First-principles data

Task: estimate the PBEsol on rescaled r²SCAN geometries result for chlorine trapped by the silicon vacancy in nickel monosilicide (Pnma, orthorhombic) (Cl in 6-fold Ni coordination) (remark: not checked against measurements; the small cell strains the interstitial, raising its energy).
Answer: binding energy of interstitial Cl to the vacancy (positive if they attract, without zero-point energy) 4.09 eV and binding energy of interstitial Cl to the vacancy (positive if they attract, with zero-point energy from r2SCAN) 4.08 eV

Q: What does DFT-r2SCAN give for chlorine trapped by the cobalt vacancy in cobalt aluminide (Pm-3m, cubic) (8 Al and 5 Co around the chlorine atom) (remark: not checked against measurements; run without spin, though r2SCAN would give the crystal moments; the small cell strains the interstitial, raising its energy)?
A: The binding energy of interstitial Cl to the vacancy (positive if they attract, without zero-point energy) is 3.91 eV and the binding energy of interstitial Cl to the vacancy (positive if they attract, with zero-point energy) is 3.95 eV.

Q: What does PBEsol on rescaled r²SCAN geometries give for Cl bound to a monovacancy in ruthenium (P6₃/mmc, hexagonal) (Cl in 9-fold Ru coordination) (remark: not checked against measurements; the small cell strains the interstitial, raising its energy)?
A: The binding energy of interstitial Cl to the vacancy (positive if they attract, without zero-point energy) is 6.23 eV and the binding energy of interstitial Cl to the vacancy (positive if they attract, with zero-point energy from r2SCAN) is 6.27 eV.

Task: estimate the PBEsol on rescaled r²SCAN geometries result for Cl trapped at a vacancy in W (Im-3m) (Cl next to 9 W) (remark: not checked against measurements).
Answer: binding energy of interstitial Cl to the vacancy (positive if they attract, without zero-point energy) 7.37 eV and binding energy of interstitial Cl to the vacancy (positive if they attract, with zero-point energy from r2SCAN) 7.42 eV

Task: estimate the DFT-r2SCAN result for Cl trapped at a vacancy of Al in Mo3Al (Pm-3n) (Cl next to 11 Mo) (remark: not checked against measurements).
Answer: binding energy of interstitial Cl to the vacancy (positive if they attract, without zero-point energy) 5.63 eV and binding energy of interstitial Cl to the vacancy (positive if they attract, with zero-point energy) 5.67 eV

Task: estimate the RPBE on rescaled r²SCAN geometries result for chlorine trapped by the aluminum vacancy in ruthenium aluminide (Pm-3m, cubic) (8 Ru and 6 Al around the chlorine atom) (remark: not checked against measurements; the lone vacancy reconstructs, with one Ru atom moved from its own site to a site of Al).
Answer: binding energy of interstitial Cl to the vacancy (positive if they attract, without zero-point energy) 3.94 eV and binding energy of interstitial Cl to the vacancy (positive if they attract, with zero-point energy from r2SCAN) 3.98 eV

Task: estimate the RPBE on rescaled r²SCAN geometries result for chlorine trapped by the nitrogen vacancy in ditantalum nitride (P-31m, trigonal) (energetically most favorable N site, Cl adjacent to 6 Ta) (remark: not checked against measurements; the lowest interstitial has a host atom off its site, which may take a high barrier to reach).
Answer: binding energy of interstitial Cl to the vacancy (positive if they attract, without zero-point energy) 2.31 eV and binding energy of interstitial Cl to the vacancy (positive if they attract, with zero-point energy from r2SCAN) 2.31 eV

Q: What does PBEsol on rescaled r²SCAN geometries give for chlorine trapped by the aluminum vacancy in nickel monoaluminide (Pm-3m, cubic) (8 Ni and 5 Al around the chlorine atom) (remark: not checked against measurements; the small cell strains the interstitial, raising its energy; the lone vacancy reconstructs, with one Ni atom moved from its own site to a site of Al)?
A: The binding energy of interstitial Cl to the vacancy (positive if they attract, without zero-point energy) is 3.82 eV and the binding energy of interstitial Cl to the vacancy (positive if they attract, with zero-point energy from r2SCAN) is 3.86 eV.